DFT results

Calculations on AlMgIrTi (F-43m) with r²SCAN+D3(BJ)-ATM yield a volume per atom of 14.9 Å3/atom.
Calculations on PbZnTi₂ (P4/mmm) with LDA yield a volume per atom of 16.8 Å3/atom.
Calculations on Zn2TaN3 (Cmc21) with PBEsol yield a volume per atom of 12.4 Å3/atom.
Calculations on TeS2 (R-3m) (-3% biaxial strain in the (0001) plane) with PET-OMAD-S+D3(BJ) (machine-learned potential) (remark: doubtful: it relaxed to a cell whose proportions differ from the given one's by over 8%) yield a volume per atom of 21.7 Å3/atom.
Calculations on Zn₂PtBaSi (I4mm) with MS0 yield a volume per atom of 20.5 Å3/atom.
Calculations on IrPd2Zn (I4/mmm) with LAK yield a volume per atom of 15.3 Å3/atom.
With HSE06, we obtain for WGe₅C₆ (C222) a volume per atom of 12.3 Å3/atom.
Calculations on MgGeP₂O₈ (C2/m) with SCAN+rVV10 yield a volume per atom of 10.2 Å3/atom.
Calculations on CaB₂C₂ (Pnnm) with HSE06 yield a volume per atom of 10.9 Å3/atom.
Calculations on KNa2BiBr6 (R3) (+0.8% biaxial strain in the (0001) plane) with HSE06 yield a volume per atom of 35.0 Å3/atom.
Calculations on CdLi₂SiSe₃Te (Cm) with PET-MAD-S 1.6 (machine-learned potential) yield a volume per atom of 25.4 Å3/atom.
Calculations on LiNaSe (P4/nmm) with r2SCAN yield a volume per atom of 19.9 Å3/atom.